DFT results

Ge (Fd-3m), ordered alloy with C on 1 of 16 Ge sites, neutral Ge15C cell of symmetry F-43m, in tension along [111], other stresses relaxed by r²SCAN -> strain energy (at 15% tensile strain) 158.5 meV/atom, strain energy (at 17.5% tensile strain) 196.1 meV/atom, strain energy (at 20% tensile strain) 233.3 meV/atom
indium(III) antimonide (F-43m), fully relaxed (111)[-1-12] shear deformation by r²SCAN -> strain energy (at 1.4% shear strain) 0.4 meV/atom, strain energy (at 3.5% shear strain) 2.5 meV/atom, strain energy (at 7% shear strain) 10.3 meV/atom, strain energy (at 10.5% shear strain) 23.7 meV/atom, strain energy (at 14% shear strain) 43.0 meV/atom, strain energy (at 17.5% shear strain) 67.9 meV/atom